Simulation summary

When magnesium replacing carbon in silicon carbodiimide nitride (Si$_2$CN$_4$) (Aea2) is calculated with HSE (remark: this charge state isn't settled), the distance from the Mg atom to its nearest neighbour, N (charge +4) is 2.12 Å, the displacement of the Mg atom from the lattice site (charge +4) is 2.95 Å, the distance from the Mg atom to its nearest neighbour, N (charge +3) is 2.11 Å, the displacement of the Mg atom from the lattice site (charge +3) is 2.85 Å, the distance from the Mg atom to its nearest neighbour, N (charge +2) is 2.09 Å and the displacement of the Mg atom from the lattice site (charge +2) is 2.79 Å.